When a Si_{Hf}-S_{O} pair in monoclinic hafnium(IV) oxide in P21/c (charge +1, spin 1/2, on the O site with 4 Hf at a mean 2.20 Å, about C1 symmetry, nucleus: S with 1 Si at 2.18 Å, 1 O at 2.35 Å and 3 Hf at 2.57 to 2.76 Å, part of the defect and with the most spin) is calculated with r²SCAN on HSE06 geometries (remark: this charge is never the stable one), the net spin within the atom's Voronoi cell is 0.472 electrons.
We ran r²SCAN on HSE06 geometries on a F_{C}-Be_{Si} pair in 4H-carborundum (4H polytype, charge 0, spin 1/2, on the hexagonal site of Si and the quasi-cubic site of C, about C1 symmetry, nucleus: Si with 4 C at 1.87 to 1.89 Å, 2.92 Å from the atom with the most spin) (remark: this charge is never the stable one) and found that its net spin within the atom's Voronoi cell is 0.026 electrons.